Computed values

| Compound | Space group | Theory | Result |
|---|---|---|---|
| Ge1 Si7 | P4̄3m | derived from HSE06 and from an estimate of the branch point (r2SCAN) | shifted BPE referenced to the bottom of the conduction band -0.832 eV |
| Si₀.₆₅₆₂₅Ge₀.₃₁₂₅Sn₀.₀₃₁₂₅/Ge, pseudomorphic on Si(001) | - | HSE06+SOC | conduction band offset E_c(Ge) − E_c(Si₀.₆₅₆₂₅Ge₀.₃₁₂₅Sn₀.₀₃₁₂₅) 0.305 eV; valence band offset E_v(Si₀.₆₅₆₂₅Ge₀.₃₁₂₅Sn₀.₀₃₁₂₅) − E_v(Ge) -0.614 eV; calculated bandgap of Si₀.₆₅₆₂₅Ge₀.₃₁₂₅Sn₀.₀₃₁₂₅ 0.764 eV; calculated bandgap of Ge 0.455 eV |